Calculated properties

Q: What does transition-state theory on ωB97M-V//PBE0-D3(BJ) give for the gas-phase reaction Si(OMe)3(StBu) → Si(OMe)3(SH) + Me2C=CH2 (remark: not checked against measurements)?
A: The log10 of the high-pressure rate constant in s⁻¹ (200 °C) is -9.0, the log10 of the high-pressure rate constant in s⁻¹ (300 °C) is -5.0 and the log10 of the high-pressure rate constant in s⁻¹ (400 °C) is -2.1.

Task: estimate the r²SCAN+rVV10 result for a Sn atom (bonded to 4 N, and to 2 Al and 2 Ru of the surface) of intact adsorbed Sn(NMe2)4 on RuAl(110) (clean surface) (areal coverage of 1.00 per square nanometer) (remark: partly dissociated, with a bond stretched by over 18%; at best metastable, as a reacted form is lower).
Answer: shortest bond length Sn-N 2.06 Å, longest bond length Sn-N 2.43 Å, bond length Sn-Al (to the surface) 2.89 Å, shortest bond length Sn-Ru (to the surface) 2.92 Å, longest bond length Sn-Ru (to the surface) 2.93 Å and height above the adsorbate-free surface's top heavy atom 2.3 Å

Q: What does B2GP-PLYP-D3(BJ)//ωB97X-D3(BJ) give for the dissociative attachment process e + AlH(SH) → H⁻ + Al(SH) in the gas phase (remark: not checked against measurements)?
A: The thermochemical threshold energy at 0 K is 1.24 eV.

Q: What does PBE0-D3(BJ)//ωB97X-D3(BJ) give for the ligand redistribution MoOCl4(g) + Al(C2H5)3(g) → MoO(C2H5)Cl3(g) + Al(C2H5)2Cl(g) (remark: not checked against measurements)?
A: The reaction enthalpy at 298 K is -103.3 kJ/mol.

Q: What does ωB97M-V/C-PCM//B3LYP-D4 give for the aqueous oxidation of the Si-Si bond of Si(SiH3)F2-SiH3 (a cluster model of silicon) by H2O2 (3 further explicit waters, etchant at 1 mol/L, multistep oxidation) (remark: this method missed its lab check)?
A: The Gibbs energy barrier at 25 °C (largest rise from the reactants or any minimum reached first) is 75.2 kJ/mol and the log10 of the Eyring rate per bond in s⁻¹ (25 °C, 1 mol/L of etchant) is -0.4.

Q: What does transition-state theory on optB88-vdW//r²SCAN+rVV10 give for the reaction Zr(NMe2)4 → C8H23N4Zr* + H* (by C-H scission; Zr(NMe2)4 = tetrakis(dimethylamido)zirconium) at a full inhibitor layer of acetylacetone (enol) (bound by Hacac → C5H7O2* + ½ H2; 2.7 per nm²) on clean W(110) (in-plane cell area 1.48 nm², pressure of the gas 10 Pa) (remark: not checked against measurements; an unconfirmed saddle; with estimated vibrations)?
A: The Arrhenius activation energy of the reaction from the adsorbed state (250 °C) is 1.80 eV, the log10 of the rate constant of the reaction from the adsorbed state in s⁻¹ (250 °C) is -9.4 and the log10 of the reaction probability per collision (250 °C) is -20.4.

Task: estimate the r²SCAN-D4//PBE0-D3(BJ) result for the gas-phase reaction SnMe3(nPr) → SnMe3 + nPr.
Answer: bond dissociation enthalpy at 298 K 246.9 kJ/mol

Task: estimate the DFT (r2SCAN) result for Cl at the Σ11 (332)[1-10] symmetric tilt grain boundary in bcc Mo (one solute atom per 0.93 nm²) (remark: not checked against measurements).
Answer: free-surface segregation energy from a substitutional site in bulk Mo (negative if bound) (solute at its most stable site on either fracture surface) -6.59 eV

Q: What does rev-vdW-DF2 give for SiF overlayer on Ir(211) (slab cell with a surface area of 1.09 nm²) (remark: at best metastable in rev-vdW-DF2)?
A: The mean formation energy per adsorbate (11.9 per nm², against HF(g), SiH4(g) and H2(g)) is -2.80 eV.

Task: estimate the HSE06 on r²SCAN geometries result for an O atom (bonded to 4 Zn; to 3 Zn without the defect; 2.99 Å from the defect) at an O vacancy holding one H (charge -1; as H on metal; the missing O was bonded to 1 In, 2 Ga and 1 Zn; nearest metals Zn at 1.8 Å, In at 2.2 Å, Ga at 2.4 Å, Ga at 3.1 Å and Zn at 3.4 Å) in amorphous mixed oxide of indium, gallium and zinc in the atomic proportions 1:2:1 (remark: such values missed their lab check; a learned potential made the glass; it may ionize in a larger cell; metals trap two of the electrons, and in HSE06 such forms are almost never as stable as charge +1; the sign means little, as η is near 1).
Answer: quadrupole coupling C_Q of ¹⁷O 1.94 MHz

Q: What does DFT (r2SCAN) give for a chlorine dopant on a selenium site (Cl_Se) in zinc blende ZnSe (F-43m)?
A: The Bader charge of the Cl atom (defect charge +1) is -0.67 e.

Task: estimate the HSE06 (partly with r²SCAN force constants) + T-matrix and Boltzmann transport result for a cobalt dopant on an indium site (Co_In) in IGZO (R3m) (ordered cell, neutral defect density 1e20 cm⁻³) (remark: the same calculation in r2SCAN missed its lab check; the real, disordered material conducts heat much less well).
Answer: mean phonon-defect scattering rate (0.5 THz) 0.0081 ns⁻¹, mean phonon-defect scattering rate (1 THz) 0.13 ns⁻¹, mean phonon-defect scattering rate (1.5 THz) 0.65 ns⁻¹, mean phonon-defect scattering rate (2 THz) 1.8 ns⁻¹, mean phonon-defect scattering rate (3 THz) 32 ns⁻¹ and mean phonon-defect scattering rate (4 THz) 30 ns⁻¹

Q: What does harmonic transition-state theory on optB88-vdW//rev-vdW-DF2 give for Si2H6* → SiH3SiH2* + H* on acac-precovered Rh(111) (1.9 acac/nm²) (1.57 nm² cell, acac: acetylacetonate) (remark: the same calculation in rev-vdW-DF2 missed its lab check on clean surfaces' barriers; an adsorbed state may be short-lived; only a state on top of the layer, and a chemisorbed one may have been missed; it may split as it lands; the saddle is mainly another motion than the bond's breaking)?
A: The log10 of the forward rate constant in s⁻¹ (200 °C) is 6.6, the log10 of the forward rate constant in s⁻¹ (300 °C) is 7.4 and the log10 of the forward rate constant in s⁻¹ (400 °C) is 7.9.

Q: What does transition-state theory on r²SCAN+rVV10 give for the etch step *Pt + *O → PtO(g) (the Pt is an adatom, and takes O from the terrace) on Pt(111) with 0.9 O per nm² on its terrace (1.07 nm² cell) (remark: not checked against measurements; its electronic state is in doubt; the products lie above the transition state)?
A: The log10 of the rate constant of crossing the barrier in s⁻¹ (25 °C) is 3.2, the log10 of the rate constant of crossing the barrier in s⁻¹ (250 °C) is 7.5 and the log10 of the rate constant of crossing the barrier in s⁻¹ (600 °C) is 9.7.

Q: What does DFT-LDA give for a bilayer of H-WSTe (S-W-Te from the bottom) on MoSe2 in AbA BcB stacking (stacking listed bottom to top, anions in uppercase, layers strained to a common in-plane lattice constant) (remark: not checked against measurements)?
A: The theoretical band gap is 0.5 eV.

Task: estimate the PBEsol ΔSCF on r²SCAN+rVV10 geometries result for an Al atom (bonded to O and 2 C, and to N of the surface) of intact adsorbed AlMe2(OiPr) on non-crystalline Si3N4 functionalized with NH2 at 4.3 groups/nm² and NH at 4.3 groups/nm² (areal coverage of 0.86 per square nanometer) (remark: its lab check passed, but had no case like this; one small patch, and a learned potential made the glass; the surface is metastable, as it has a lower form; its calibration, in a metal, may not carry over).
Answer: core-level Al 2p3/2 binding energy (from the vacuum level of the adsorbate-free surface, calibrated to one measured line) 76.74 eV

Q: What does r²SCAN+rVV10 give for wurtzite AlN ((0001) film at +2% biaxial strain, uniform polarization reversal through the layered hexagonal structure) (remark: not checked against measurements)?
A: The switching barrier is 282.4 meV per formula unit.

Task: estimate the DD-PBE0 + transition-state theory with r²SCAN prefactors result for hydrogen interstitial (H_i) in amorphous In-Zn oxide with In:Zn = 1:2 (per-site values, averaged) (remark: a learned potential made the glass; not checked against measurements; only 5 of 28 sites gave a value; in r2SCAN it would probably ionise first at some sites; a larger cell would probably lower r2SCAN's barrier at most sites).
Answer: log10 of the lowest-barrier hop's rate per second (charge -1, from H on metal to a hydroxyl, at 100 °C) 0.0, log10 of the lowest-barrier hop's rate per second (charge -1, from H on metal to a hydroxyl, at 250 °C) 3.8 and log10 of the lowest-barrier hop's rate per second (charge -1, from H on metal to a hydroxyl, at 400 °C) 5.9

Task: estimate the transition-state theory on optB88-vdW//r²SCAN+rVV10 result for tricarbonyl(trimethylenemethane)ruthenium adsorbed on a full inhibitor layer of 1-hexyne (bound by BuCCH → C6H9* + ½ H2; 6.1 per nm²) on clean Cu(111) (in-plane cell area 1.48 nm², pressure of the gas 10 Pa) (remark: not checked against measurements; with estimated vibrations).
Answer: log10 of the equilibrium fractional coverage by the intact molecule, ignoring reactions (250 °C) -10.8

Q: What does transition-state theory on optB88-vdW//r²SCAN+rVV10 give for the reaction BuCHCH2 → C6H11* + H* (by C-H scission, on the surface's metal atoms; BuCHCH2 = 1-hexene) on clean (100)-oriented TiN surface (in-plane cell area 1.16 nm², pressure of the gas 10 Pa) (remark: r2SCAN+rVV10 missed its lab check on sticking probabilities)?
A: The log10 of the reverse rate constant in s⁻¹ (250 °C) is 5.3 and the log10 of the reaction probability per collision (250 °C) is -8.8.

Q: What does hybrid DFT (HSE06) give for oxygen vacancy near the interface of silicon (001) with Si4O5N2 (4.7 Å into the amorphous Si4O5N2 from interface 1, total charge 0, reaction: among the atoms of Si-Si + a free H atom, a step that forms Si-H) (remark: one path at one site in one model; a more direct path may be much lower; the start was held apart, and is no minimum; a doubtful saddle; no saddle lies above both ends; not checked against measurements)?
A: The forward barrier is 0.00 eV.

Q: What does DFT (r2SCAN) give for P42/nmc tetragonal HfO2 containing 6.25% yttrium and 6.25% niobium on the metal sites (epitaxially strained to the (001) plane of the polar phase at -2% biaxial strain, in its own lowest-energy orientation, single Hf28Y2Nb2O64 SQS) (remark: not checked against measurements; the tetragonal cell is distorted, and is tetragonal only on average)?
A: The mean optical permittivity is 4.71.

Q: What does DFT (r2SCAN) give for the oxygen vacancy (V_O) in quartz-type germanium oxide (charge 0, atom: O with 2 Ge at 1.75 to 1.77 Å, 2.9 Å from the defect) (remark: the vacancy's electrons may be shared out unevenly)?
A: The Bader charge of O (ground state) is -1.26 e and the change in the Bader charge of O (from the perfect crystal) is 0.00 e.

Q: What does hybrid DFT (HSE06) give for a Si dangling bond (backed by three Si) near the interface of Al2O3 on Si(001) (0.6 Å into the Si from interface 2, the lower (001) face of Si against Al2O3) (remark: one site in one model; this method failed its lab check)?
A: The vertical level above valence band of Si (charge 0 to -1) is 1.15 eV, the relaxation energy after the vertical transition (charge 0 to -1) is 0.39 eV, the vertical level above valence band of Si (charge -1 to 0) is 0.27 eV, the relaxation energy after the vertical transition (charge -1 to 0) is 0.49 eV and the mass-weighted displacement ΔQ between the charge states (0/-1) is 3.2 amu^½ Å.

Task: estimate the HSE06 on r²SCAN geometries (VASP) result for copper interstitial at an intrinsic-type stacking fault with (111) fault plane in elemental silicon (Fd-3m) (charge state +1) (remark: not checked against measurements).
Answer: segregation energy (on the lowest site in the fault, negative if bound) 0.040 eV

Q: What does RPBE at r²SCAN's lattice give for a carbon–lanthanum defect pair (C_O–La_Al) in corundum (aluminium oxide) (charge 0, C1 symmetry, local vibrational mode: the highest of 2) (remark: its lab check passed, but had no case like this)?
A: The harmonic wavenumber is 988 cm-1.

Q: What does DFT (r2SCAN) give for an O atom (bonded to 1 In, 1 Ga and 1 Zn; to 1 In, 1 Ga and 2 Zn without the defect; 3.98 Å from the defect) at interstitial H (charge -1; as a hydroxyl; nearest metals Zn at 2.3 Å, Zn at 2.4 Å, Ga at 2.5 Å, Ga at 2.6 Å and In at 2.6 Å) in amorphous mixed oxide of indium, gallium and zinc in the atomic proportions 3:1:1 (remark: such values missed their lab check; a learned potential made the glass; it may ionize in a larger cell; metals trap two of the electrons, and in HSE06 such forms are almost never as stable as charge +1)?
A: The quadrupole coupling C_Q of ¹⁷O is 3.73 MHz and the field-gradient asymmetry η is 0.45.

Q: What does LAK ΔSCF on r²SCAN geometries give for an N atom (bonded to 1 Al at 2.06 Å and 5 Ta at 2.21 to 2.35 Å; in the electrode's outer plane) in a stack of TaN(001)–amorphous Al2O3–TaN(001) junction (remark: atoms' shifts narrowly missed their lab check; one small model of the interface; the stack has a lower, rebuilt form)?
A: The core-level N 1s binding energy (from the Fermi level, calibrated to one measured line) is 397.78 eV and the core-level N 1s binding-energy shift (relative to the mean line inside the electrode) is -0.18 eV.

Q: What does r²SCAN-D4//PBE0-D3(BJ) give for the gas-phase reaction AuMe3(NH3) → AuMe3 + NH3 (remark: this method missed its lab check)?
A: The bond dissociation enthalpy at 298 K is 112.2 kJ/mol.

Task: estimate the harmonic transition-state theory on RPBE//rev-vdW-DF2 result for dissociation of adsorbed SiHCH3 into SiCH3* and H* on Si-terminated t-WSi2(112) (tetragonal) (remark: the barrier may be too low, as DFT didn't follow the whole path).
Answer: log10 of the forward rate constant in s⁻¹ (200 °C) 7.7, log10 of the forward rate constant in s⁻¹ (300 °C) 8.6, log10 of the forward rate constant in s⁻¹ (400 °C) 9.3 and log10 of the backward rate constant in s⁻¹ (300 °C, per site at unit coverages) 5.9

Q: What does PBEsol ΔSCF on HSE06 geometries give for a Si atom (bonded to 3 O at 1.64 to 1.68 Å and 1 N at 1.69 Å; bonded to the added N; at the interface) at an O vacancy with added N (charge -1; 0.9 Å into the amorphous InGaZnO4 from the interface) in a stack of amorphous SiO2 film on amorphous InGaZnO4 (remark: atoms' shifts narrowly missed their lab check; one small model of the interface; the frozen core made Si's shifts 12% too large in test molecules)?
A: The core-level Si 2p binding-energy shift (relative to the mean line inside the amorphous SiO2 without the defect) is -1.52 eV, the initial-state part of the Si 2p shift (relative to the mean line inside the amorphous SiO2 without the defect) is -0.83 eV and the final-state (screening) part of the Si 2p shift (relative to the mean line inside the amorphous SiO2 without the defect) is -0.69 eV.

Q: What does PBEsol ΔSCF on r²SCAN geometries give for a vacancy–hydrogen defect pair (V_C–H_i) in 4H-carborundum (4H polytype, charge +1, on the C site with 4 Si at 1.89 Å, atom: C with 4 Si at 1.88 to 1.91 Å, 3.0 Å from the defect) (remark: such values missed their lab check)?
A: The core-level C 1s binding-energy shift (relative to the same site in the perfect crystal) is 0.65 eV and the core-level C 1s binding-energy shift (relative to the mean over C's sites in the perfect crystal) is 0.63 eV.